DFT results

clean Ru(0001) surface, O atom (bonded to C, and to Ru of the surface; one of 2 alike) of intact adsorbed Co(CO)3(NO), θ = 0.99 nm⁻²; PBEsol ΔSCF on r²SCAN+rVV10 geometries (remark: not checked against measurements; partly dissociated, with a bond stretched by over 18%); O 1s BE shift (after adding the work function of the surface without adsorbates, reference: O attached to C in Co(CO)3(NO) vapor) -3.75 eV
gas-phase dissociative ionization e⁻ + La(NH2)(NEtMe)2 → La(NEtMe)2 + NH2⁺ + 2 e⁻; r²SCAN-D4//ωB97X-D3(BJ) (remark: not checked against measurements); thermochemical threshold at 0 K 14.91 eV
hydroxylated α-Al2O3(0001), with 15.3 bridging OH per nm², reaction O-WF5* + H2O → O-WF4(OH)* + HF (co-reactant's ligand exchange; following O-H* + WF6 → O-WF5* + HF; the grafted W is bonded to one O of the surface), 1.37 nm² supercell; r²SCAN+rVV10 (remark: charges from the smooth valence density); net Bader charge of the reacting W at the TS 3.26 e; net Bader charge of the reacting F at the TS -0.77 e; net Bader charge of the reacting O at the TS -1.25 e; net Bader charge of the reacting H at the TS 0.70 e
adsorbate-free β-Ga2O3(010), reaction Ga(dmae)* + Hdmae(g) → Ga(dmae)2* + H* (on O) (dmae = 2-dimethylaminoethoxide) at a top Ga atom (originally bonded to 3 O), 1.37 nm² surface cell; ωB97M-V//r²SCAN+rVV10 (remark: not checked against measurements; the surface is metastable, as it has a lower form); reaction energy of the ligand's uptake -3.15 eV
amorphous phase of In-Ga-Zn-O with 5:1:3 cation stoichiometry, O atom (bonded to 2 In and 1 Ga; 2.79 Å from the defect) at interstitial H (charge +1; as a hydroxyl; nearest metals Zn at 2.4 Å, Ga at 2.4 Å, In at 2.4 Å, In at 2.5 Å and Zn at 2.6 Å); DFT (r2SCAN) (remark: such values missed their lab check; a learned potential made the glass); ¹⁷O quadrupole coupling C_Q (eQV_zz/h) 5.36 MHz; quadrupole asymmetry parameter η 0.13
reactant complex of the gas-phase reaction MoO2Br2 + Si(OH)3(Si(OH)3) → MoO2(Si(OH)3)Br + SiBr(OH)3, singlet; second reactant: a molecular model of an oxygen vacancy, which is an Si-Si bond; surface modeled: silica; PBE0-D3(BJ)//ωB97X-D3(BJ) (remark: not checked against measurements); H_rel (298 K, separated reactants as zero) -66.0 kJ/mol
bilayer of BiTeI (Te-Bi-I from the bottom) on BiTeI (I-Bi-Te from the bottom) sliding from AcB CbA to AcB AcB stacking, atomic planes listed from the bottom, A/B/C for anions and a/b/c for cations; optB86b-vdW (remark: not checked against measurements); lattice const. (fixed to the 1L value) 4.341 Å
a-In-Zn-O (cation ratio In:Zn = 2:1), In atom (bonded to 6 O; 3.47 Å from the defect) at an O vacancy holding one H (charge +1; as H on metal; the missing O was bonded to 3 In and 1 Zn; nearest metals In at 2.3 Å, In at 2.4 Å, In at 2.4 Å, Zn at 2.7 Å and In at 2.9 Å); DFT (r2SCAN) (remark: such values missed their lab check, which had only other elements; a learned potential made the glass; the structure isn't a minimum in HSE06; includes a lasting rearrangement of the glass); nuclear quadrupole interaction constant C_Q(¹¹⁵In) -193 MHz; quadrupole asymmetry parameter η 0.73